First-principles data

## B3Al3PSb5 (P3m1)
PET-MAD-S 1.6 (machine-learned potential) results
GH: 45.09 GPa
Hill Young's modulus EH: 112.0 GPa
stiffness matrix element C11: 128.5 GPa
stiffness matrix element C12: 34.50 GPa
stiffness matrix element C13: 39.30 GPa
stiffness matrix element C33: 177.3 GPa

## hafnium tungsten oxide (HfWO5) (Pmn21), -0.5% [100] uniaxial strain
SevenNet-0+D3(BJ) (machine-learned potential) results
total energy per atom referenced to zero strain: 0.267 meV/atom
uniaxial stress (tension positive): -1.187 GPa

## SnGe3Te4 (C2/m)
MACE-MPA-0 (machine-learned potential) results
frequency of the lowest Γ-point optical mode (negative values denote imaginary frequencies): -52.27 cm^-1

## titanium niobium silicide (TiNbSi2) (P4/mmm)
DFT (PBE) results
stiffness matrix element C13: 44.62 GPa
stiffness matrix element C33: 311.3 GPa
stiffness matrix element C44: 15.50 GPa
direction-averaged Drude plasma frequency: 3.922 eV
in-plane Drude plasma frequency: 3.887 eV
bare c-axis plasma frequency ωp,c: 3.991 eV

## LiHS (Pmc21)
DFT (PBE) results
ΔE (vs. Pcca phase): -0.050 meV/atom

## orthorhombic perovskite BaTiO3, (001) in-plane biaxial strain of +1.2%
DFT (PBEsol) results
d_max from O to its first coordination shell: 2.011 Å
strain perpendicular to the (001) plane: -0.563 %

## intermetallic NaLiHg (P-6m2), fixed NaAuHg cell
RPBE results
frequency of the lowest Γ-point optical mode (negative values denote imaginary frequencies): -52.08 cm^-1

## gold antimonide (Au5Sb) (R32), (0001) in-plane biaxial strain of +0.8%
DFT (PBEsol) results
average of the two in-plane principal stresses (tension taken as positive): 0.727 GPa

## ZnSc2TiO6 (R3)
MACE-MPA-0 (machine-learned potential) results
K0: 111 GPa

## cesium silver gallium chloride (Cs2AgGaCl6) (Fm-3m)
DFT (PBEsol) results
volume per atom: 26.1 Å^3/atom

## HfZrO4 (Pc)
DFT (PBEsol) results
min. NN distance for Zr: 2.032 Å

## CrMnO4 (Cmmm), +1.6% uniaxial strain along [001]
MACE-MPA-0 (machine-learned potential) results
total energy per atom referenced to zero strain: 2.717 meV/atom
uniaxial stress (tension positive): 5.486 GPa